Calculations on P on Si's site next to interstitial O in α-quartz SiO2 in P3221 (net spin 1 μB at charge 0 and 0 μB at charge -1, in a metastable form at charge 0) with DFT (r2SCAN) yield a mass-weighted displacement ΔQ between the charge states (0/-1) of 4.37 amu^½ Å and a largest displacement of an atom between the charge states (0/-1) of 0.63 Å.
With hybrid DFT (HSE06), we obtain for Si_Hf–H_i in m-hafnium oxide (total magnetization (μB): 1 for q = 0, 0 for q = -1) (remark: one charge is never the lowest (negative U)) a mass-weighted displacement ΔQ between the charge states (0/-1) of 2.81 amu^½ Å and a largest displacement of an atom between the charge states (0/-1) of 1.02 Å.